First-principles data

MS0 gives Be2Mg2STe3 (space group P-4m2) a conduction-band effective mass of 0.37 m_0.
HSE06 gives cubic Nb<sub>4</sub>Rh<sub>4</sub>Sn<sub>3</sub>Sb (space group P-43m, cubic) (+1% biaxial strain in the (111) plane) a density of electronic states g(E) within roughly 0.4 eV on either side of the Fermi level of 0.729 states/eV per atom, an E(ε) − E(0) of 3.317 meV per atom and a mean in-plane stress σ<sub>∥</sub> (positive = tensile) of 2.696 GPa.
MS2 predicts that trigonal PbSi<sub>5</sub>C<sub>6</sub> (space group P31m, trigonal) (remark: doubtful: it includes the strain energy of another functional's geometry) has a ΔH<sub>f</sub> of 0.07 eV per atom.
LDA gives Ga3AlAsSb3 (space group Pmm2) a cell volume per atom of 26.4 Å³ per atom.